r²SCAN+rVV10 predicts that the band of the O-H stretch of weakly hydrogen-bonded OH bonded to Si (one mode per cell) at the reacting site after the step Ga-O-H* + HfCl4 → Ga-O-HfCl3* + HCl (earlier: GaMe3 binds at O-H and loses Me as CH4, then H2O replaces the grafted group's Me with OH, releasing CH4 (twice)) on low-cristobalite SiO<sub>2</sub>(101) (single-silanol coverage: 4.9 nm⁻²) (1.6 nm² surface cell) (remark: not checked against measurements; the product may have lower forms) has an infrared intensity (per cell, field normal to the surface) of 20 km/mol.